Computed values

Crystal & Symmetry & Theory & B0 [GPa] \\
\hline
HfSbTe & Immm, no. 71 & r2SCAN+rVV10 & 85 \\
Sc4GaSnN2 & P-6m2, no. 187 & DFT-r2SCAN & 118 \\
BaSr2Al2P4 & C2/m, no. 12 & r2SCAN+rVV10 & 39 \\
MgZr4Rh & P4/mmm, no. 123 & DFT-r2SCAN & 88 \\
YRh3Sn2 & P6mm, no. 183 & DFT-r2SCAN & 134 \\
NiOTe & P4/nmm, no. 129 & DFT-r2SCAN & 80 \\
Sr4Ag3Al & Pmm2 & DFT-r2SCAN & 28 \\
La2OSe2 & Pnma, no. 62 & r2SCAN+rVV10 & 61 \\
CaLaFeVO6 & Pc, no. 7 & r2SCAN+U & 183 \\
C10H10Cl2HgN6O2 & P-1 & r2SCAN+rVV10 & 16 \\
SrCaAgGa & Amm2, no. 38 & DFT-r2SCAN & 32 \\
sodium hexafluorobismuthate (NaBiF6) & R-3, no. 148 & DFT-r2SCAN & 11 \\